First-principles data

formula; symmetry; system; theory; remark; result
oxidative attack of CH3C(O)OOH on the Si–H bond of the SiGe model cluster Si(GeH3)(SiH3)2-H in aqueous solution; -; 3 further explicit waters, etchant at 1 mol/L, one-step oxidation; ωB97M-V/SMD//B3LYP-D4; "this method missed its lab check; probably too high, as this functional overestimates saddles with a long O-O bond"; electronic energy of the transition state relative to the separated reactants (Si-O forms, H-O forms, Si-H breaks, O-O breaks and 2 H transfers) 95.6 kJ/mol
Al3Lu; Pm-3m; Lu on Al's site paired with interstitial Al, lowest such form found; PBEsol + dilute-defect thermodynamics with r²SCAN vibrations; not checked against measurements; "log10 of the equilibrium defect concentration per lattice site at 400 °C in the stoichiometric crystal -22.7; log10 c_eq (per lattice site) at 400 °C, Al-rich by 0.2 at.% -29.2; log10 c_eq (per lattice site) at 400 °C, Lu-rich by 0.2 at.% -14.8"
Ga(OH)2(H2O)-PH2 cluster model of GaP at the first transition state of gallium–phosphorus bond scission by HF2⁻ in water; -; "3 further explicit waters, etchant at 1 mol/L, a path on which the metal first binds the new group; at this point: Ga-F forms and H transfer"; ωB97M-V/SMD//B3LYP-D4; -; "Ga-P WBO (bond to leaving group) 0.96; IAO net charge q(Ga) of the central atom 1.09 e; leaving P atom charge (IAO) -0.20 e; Wiberg bond index (WBI) for the incipient Ga–F bond 0.16"
fcc-Cu(111)/rs-TaN(111)/fcc-Cu(111) with an Ta-terminated, 11-atomic-layer TaN film; -; listed from the bottom up, matched at 13:9:13 surface cells, strained by up to 1.5%, each crystal's close-packed rows turned from the last one's by 14° then 14°, the two leads aligned; r2SCAN meta-GGA; "an idealized interface; a lower structure may exist"; "interlayer spacing between the lower Cu and the TaN 2.21 Å; minimum Cu–N separation across the lower Cu/TaN interface 3.47 Å; minimum Cu–Ta separation across the lower Cu/TaN interface 2.47 Å"
indium gallium oxide (amorphous, 1 In per 2 Ga); -; Ga atom (bonded to 4 O at 1.82 to 1.84 Å), defect-free, quenched sample 1; HSE06 on r²SCAN geometries; "such values missed their lab check; a learned potential made the glass"; ⁷¹Ga QCC (C_Q) -13.1 MHz
NO on Si-terminated Mo5Si3(110); -; -; detailed balance with unit sticking on r²SCAN+rVV10//rev-vdW-DF2; the same calculation in rev-vdW-DF2 missed its lab check on binding energies; "log10 k_des (s⁻¹) at 200 °C -12.9; log10 k_des (s⁻¹) at 300 °C -7.6; log10 k_des (s⁻¹) at 400 °C -4.0"
one absorbed water molecule (undissociated or split into a hydroxyl pair) in an amorphous oxide with cation ratio In:Ga:Zn = 1:2:1; -; at a site beside a void where it rests at charge 0 as two hydroxyls, with O bonded to Ga at 1.83 Å, In at 2.09 Å, and O bonded to In at 2.13 Å, In at 2.28 Å, Fermi level at the conduction band minimum, against water vapour; r2SCAN meta-GGA; "a learned potential made the glass; not checked against measurements, and a related check on crystals missed; without dispersion; one site in one model"; formation energy in charge state 0 -1.39 eV
monoclinic (P21/c) ZrO2 with La on 3.12% of the cation sites and Nb on 3.12% of the cation sites; -; stress-free, one quasi-random Zr30LaNbO64 cell; HSE06 hybrid DFT; -; "mean static k value at fixed strain 20.2; smallest principal component of the clamped static dielectric tensor 16.8; intermediate principal static dielectric constant (strain-clamped) 20.9; highest principal component of the static clamped-strain permittivity 23.0"
a-C:H (36 at.% H, C96H54); -; one Kr atom; transition-state theory on rev-vdW-DF2 on r²SCAN+rVV10 geometries; "not checked against measurements; the glass is a bond-switching model; uncertain by an order of magnitude or more; a real film may be far more permeable"; "log10 of the permeability coefficient in mol/(m·s·Pa) at infinite dilution and 25 °C, median over 5 simulation cells -64.0; log10 of the permeability coefficient in mol/(m·s·Pa) at infinite dilution and 200 °C, median over 5 simulation cells -45.6; log10 of the permeability coefficient in mol/(m·s·Pa) at infinite dilution and 400 °C, median over 5 simulation cells -36.3"
low-density amorphous InGaZnO4 (5.24 g/cm³); -; O atom (bonded to 2 Ga and 1 Zn at 1.83 to 1.94 Å), defect-free, quenched sample 4; HSE06 on r²SCAN geometries; "such values missed their lab check; a learned potential made the glass"; nuclear quadrupole coupling constant C_Q of ¹⁷O 5.09 MHz
gas-phase reaction HfCpCl3 + cyclo[NHSiH2NHSiH2] → Hf(cyclo[NSiH2NHSiH2])Cl3 + CpH; -; "second reactant: a molecular model of a silazane ring of two Si; surface modeled: silicon nitride"; transition-state theory with Eckart tunneling on ωB97M-V//ωB97X-D3(BJ); "not checked against measurements; a structure keeps a stray imaginary mode"; "log10 of the reaction efficiency k/k_coll at 100 °C in the high-pressure limit -21.9; log10 of the reaction efficiency k/k_coll at 200 °C in the high-pressure limit -18.7; log10 of the reaction efficiency k/k_coll at 300 °C in the high-pressure limit -16.6; log10 of the reaction efficiency k/k_coll at 400 °C in the high-pressure limit -15.0"
aqueous conversion of [Ta(C4H2O4)(OH)3(H2O)] (octahedral, singlet, ligand bound by 2 carboxyl O) to [Ta(C4H2O4)(OH)3(H2O)2] (octahedral, singlet, ligand bound by 1 carboxyl O); -; "balanced by liquid water; ligand, in any protonation state: maleate"; r²SCAN-D4/SMD//B3LYP-D4 with no outer waters; not checked against measurements; ΔG° at 25 °C 11.5 kJ/mol
amorphous In2O3; -; "O atom (bonded to 3 In; 3.75 Å from the defect) at interstitial H (charge -1; as H on metal; nearest metals In at 1.9 Å, In at 2.0 Å, In at 2.8 Å, In at 2.8 Å and In at 3.1 Å)"; LAK on r²SCAN geometries; "such values missed their lab check; a learned potential made the glass; usually not the lowest form at this charge; includes a lasting rearrangement of the glass"; nuclear quadrupole coupling constant C_Q of ¹⁷O 4.80 MHz
zinc blende InP; -; V_P defect, net spin 0 μB at charge +3 and 1 μB at charge +2; HSE06 + one-dimensional multiphonon theory; "one charge is never the lowest (negative U); other routes probably dominate; such values missed their lab check badly, and real capture can be far faster"; "direct multiphonon hole capture cross-section at 300 K, charge state +2 3.5e-19 cm²; direct multiphonon hole capture cross-section at 150 K, charge state +2 1.1e-19 cm²; direct multiphonon hole capture cross-section at 450 K, charge state +2 5.4e-19 cm²; direct multiphonon hole capture coefficient at 300 K for the defect in charge state +2 4.9e-12 cm³/s; thermal activation energy of σ_p near 300 K, hole capture by the defect in charge state +2 0.03 eV"
niobium–iodine neutral-atom pair in isolation; -; lowest electronic state found, relative to the separate atoms; scalar-relativistic Hartree-Fock; not checked against measurements; "energy relative to the separated atoms at R = 0.35 Å 8459.2 eV; energy relative to the separated atoms at R = 0.4 Å 5812.2 eV; energy relative to the separated atoms at R = 0.45 Å 4180.5 eV; energy relative to the separated atoms at R = 0.5 Å 3112.5 eV; energy relative to the separated atoms at R = 0.6 Å 1803.1 eV; energy relative to the separated atoms at R = 0.7 Å 1052.9 eV"
the gas-phase dissociation ZrF2(NMe2)2⁻ → ZrF(NMe2)2 + F⁻; -; -; ωB97M-V//ωB97X-D3(BJ); "not checked against measurements; the ion is at best metastable; a dipole-bound anion wouldn't show in this basis"; D(0 K) 3.38 eV